rev-vdW-DF2//r²SCAN+rVV10 predicts that a full inhibitor layer of acetylacetone (enol) (bound by Hacac + OH* → C5H7O2* + H2O) on a-HfO2 slab with 6.7 surface OH per nm² (supercell area 1.19 nm², surface density 3.3 molecules per nm²) (remark: r2SCAN+rVV10 missed its lab check on layers' densities and losses; one patch of a glass that a learned potential made) has a total reaction energy of the layer divided by its number of molecules of -0.41 eV and a ΔEr of re-attaching the weakest-held molecule of -0.13 eV. r²SCAN+rVV10 gives a full inhibitor layer of bis(dimethylamino)dimethylsilane (bound by SiMe2(NMe2)2 → SiC4H12N* + C2H6N*) on pristine W(110) (supercell area 1.48 nm², surface density 1.3 molecules per nm²) (remark: this method missed its lab check on layers' densities and losses) a total reaction energy of the layer divided by its number of molecules of -3.12 eV and a ΔEr of re-attaching the weakest-held molecule of -2.90 eV.